Task: estimate the PBE0-D3(BJ)//ωB97X-D3(BJ) result for the gas-phase protolysis Pt(CH3O)(MeCp)(CH3)2 + CH3OH → Pt(CH3O)2(MeCp)(CH3) + CH4 (remark: the same calculation in ωB97M-V missed its lab check on activation energies; part of the path wasn't followed, so the barrier may be higher).
Answer: ΔH‡ (298 K, singlet path, vs. separated reactants) 148.4 kJ/mol

Q: What does ωB97M-V//ωB97X-D3(BJ) give for the vapor-phase protolysis MoOCl₄ + CH₃C(O)OH -> MoO(CH₃C(O)O)Cl₃ + HCl (remark: this method missed its lab check on activation energies; the saddle lies below the separated products)?
A: The ΔH‡ (298 K, singlet path, vs. separated reactants) is -16.5 kJ/mol.

Q: What does ωB97M-V//ωB97X-D3(BJ) give for the gas-phase protolysis B(CH3)3 + PH3 → CH3B(CH3)PH2 + CH4 (remark: this method missed its lab check on activation energies)?
A: The ΔH‡ (298 K, singlet path, vs. separated reactants) is 118.7 kJ/mol.

Q: What does PBE0-D3(BJ)//ωB97X-D3(BJ) give for the bimolecular gas-phase insertion step SiF₂ + VCl₄ → V(SiClF₂)Cl₃ (remark: the same calculation in ωB97M-V missed its lab check on activation energies)?
A: The enthalpic barrier at 298 K from infinitely separated reactants along the doublet reaction path is -8.6 kJ/mol.

Task: estimate the PBE0-D3(BJ)//ωB97X-D3(BJ) result for the vapor-phase oxidative addition (OA) step RhH(CO)₃ + CH₃CH₂I → RhH(C₂H₅)I(CO)₃ (remark: the same calculation in ωB97M-V missed its lab check on activation energies; backside and radical paths weren't searched).
Answer: ΔH‡ (298 K, singlet path, vs. separated reactants) 107.6 kJ/mol

Task: estimate the r²SCAN-D4//ωB97X-D3(BJ) result for the vapor-phase oxidative addition (OA) step CoCl₂ + H₂O → CoH(OH)Cl₂ (remark: the same calculation in ωB97M-V missed its lab check on activation energies).
Answer: enthalpic barrier at 298 K from infinitely separated reactants along the doublet reaction path 169.3 kJ/mol

Q: What does PW6B95-D3(BJ)//ωB97X-D3(BJ) give for the gas-phase protolysis MoH2(EtCp)2 + HCl → MoH(EtCp)2Cl + H2 (remark: the same calculation in ωB97M-V missed its lab check on activation energies)?
A: The ΔH‡ (298 K, singlet path, vs. separated reactants) is 92.9 kJ/mol.

Task: estimate the CCSD(T)//ωB97X-D3(BJ) result for the vapor-phase oxidative addition (OA) step Ir(CH₂CHCH₂)(CO)₂ + H₂O → IrH(CH₂CHCH₂)(OH)(CO)₂ (remark: the same calculation in ωB97M-V missed its lab check on activation energies; its basis overbinds saddles with such heavy atoms, so the barrier is probably too low).
Answer: ΔH‡ (298 K, singlet path, vs. separated reactants) 141.3 kJ/mol

Q: What does r²SCAN-D4//ωB97X-D3(BJ) give for the gas-phase reaction Mo((CH₃)₃CN)2(N(CH₃)₂)2 + CH₃OH ⟶ Mo((CH₃)₃CNH)((CH₃)₃CN)(N(CH₃)₂)2(CH₃O), an addition (remark: not checked against measurements)?
A: The ΔH‡ (298 K, singlet path, vs. separated reactants) is 28.8 kJ/mol.

Q: What does PBE0-D3(BJ)//ωB97X-D3(BJ) give for the gas-phase addition of HCOOH to MoO₂Br₂ to form MoO(HCOO)(OH)Br₂ (remark: not checked against measurements)?
A: The ΔH‡ (298 K, singlet path, vs. separated reactants) is 8.8 kJ/mol.

Task: estimate the r²SCAN-D4//ωB97X-D3(BJ) result for the metathesis reaction MoO(CH₃)₃Cl + Al(CH₃)₃ → MoO(CH₃)₄ + Al(CH₃)₂Cl in the gas phase (remark: not checked against measurements; the saddle lies below the separated products; a lower saddle may exist).
Answer: ΔH‡ (298 K, singlet path, vs. separated reactants) -24.9 kJ/mol

Q: What does PBE0-D3(BJ)//ωB97X-D3(BJ) give for the gas-phase oxidative addition Rh(Me-amd)(CO)2 + HF → RhH(Me-amd)F(CO)2 (Me-amd: N,N'-dimethylacetamidinate) (remark: the same calculation in ωB97M-V missed its lab check on activation energies)?
A: The ΔH‡ (298 K, singlet path, vs. separated reactants) is 161.2 kJ/mol.

Task: estimate the ωB97M-V//ωB97X-D3(BJ) result for the gas-phase conversion of TaI₅ to Ta(SiCl₃)I₄ via silylation by Si₂Cl₆ with release of SiCl₃I (remark: not checked against measurements).
Answer: ΔH‡ (298 K, singlet path, vs. separated reactants) 176.4 kJ/mol

Task: estimate the ωB97M-V//ωB97X-D3(BJ) result for the gas-phase protolysis SiH2ClCH3 + H2 → SiH3Cl + CH4 (remark: this method missed its lab check on activation energies).
Answer: ΔH‡ (298 K, singlet path, vs. separated reactants) 276.0 kJ/mol

Q: What does ωB97M-V//ωB97X-D3(BJ) give for the gas-phase protolysis Ta(CH3O)(CH3)3Cl + CH3OH → Ta(CH3O)2(CH3)3 + HCl (remark: this method missed its lab check on activation energies)?
A: The ΔH‡ (298 K, singlet path, vs. separated reactants) is 13.4 kJ/mol.

Task: estimate the ωB97M-V//ωB97X-D3(BJ) result for the vapor-phase oxidative addition (OA) step W(CO)₅ + H₂S → WH(SH)(CO)₅ (remark: this method missed its lab check on activation energies).
Answer: ΔH‡ (298 K, singlet path, vs. separated reactants) -29.2 kJ/mol

Q: What does PW6B95-D3(BJ)//ωB97X-D3(BJ) give for the gas-phase oxidative addition TaHCp2 + HF → TaH2Cp2F (remark: the same calculation in ωB97M-V missed its lab check on activation energies; strong spin-orbit coupling is left out)?
A: The ΔH‡ (298 K, singlet path, vs. separated reactants) is -27.5 kJ/mol.

Q: What does r²SCAN-D4//ωB97X-D3(BJ) give for the protolytic elimination of CH₃OH from Si(OCH₃)(OH)₃ + H₂O to form Si(OH)₄ in the gas phase (remark: the same calculation in ωB97M-V missed its lab check on activation energies)?
A: The ΔH‡ (298 K, singlet path, vs. separated reactants) is 63.0 kJ/mol.

Q: What does ωB97M-V//ωB97X-D3(BJ) give for the gas-phase protolysis TaH3Cp2 + N2H4 → TaH3(NH2NH)Cp + CpH (remark: this method missed its lab check on activation energies)?
A: The ΔH‡ (298 K, singlet path, vs. separated reactants) is 136.5 kJ/mol.

Q: What does PBE0-D3(BJ)//ωB97X-D3(BJ) give for the protolytic elimination of HCl from CrO₂Cl₂ + N₂H₄ to form CrO₂(NH₂NH)Cl in the gas phase (remark: the same calculation in ωB97M-V missed its lab check on activation energies)?
A: The ΔH‡ (298 K, singlet path, vs. separated reactants) is 9.6 kJ/mol.

Q: What does CCSD(T)//ωB97X-D3(BJ) give for the gas-phase protolysis SiBr2(OH)2 + H2O → SiBr(OH)3 + HBr (remark: the same calculation in ωB97M-V missed its lab check on activation energies; part of the path wasn't followed, so the barrier may be higher; its basis overbinds saddles with such heavy atoms, so the barrier is probably too low)?
A: The ΔH‡ (298 K, singlet path, vs. separated reactants) is 52.4 kJ/mol.

Task: estimate the PW6B95-D3(BJ)//ωB97X-D3(BJ) result for the gas-phase ligand exchange MoHCp(CO)3 + Zn(C2H5)2 → Mo(C2H5)Cp(CO)3 + ZnH(C2H5) (remark: not checked against measurements; a lower saddle may exist).
Answer: ΔH‡ (298 K, singlet path, vs. separated reactants) 171.2 kJ/mol

Task: estimate the r²SCAN-D4//ωB97X-D3(BJ) result for the gas-phase oxidative addition CoCp(CO) + HBr → CoHCpBr(CO) (remark: the same calculation in ωB97M-V missed its lab check on activation energies).
Answer: H(TS) − H(separated reactants) at 298 K on the triplet (S = 1) surface -16.4 kJ/mol

Task: estimate the PBE0-D3(BJ)//ωB97X-D3(BJ) result for the vapor-phase oxidative addition (OA) step Ir(CH₂CHCH₂)(CO)₃ + CH₃CH₂I → Ir(CH₂CHCH₂)(C₂H₅)I(CO)₃ (remark: the same calculation in ωB97M-V missed its lab check on activation energies; backside and radical paths weren't searched).
Answer: ΔH‡ (298 K, singlet path, vs. separated reactants) 161.5 kJ/mol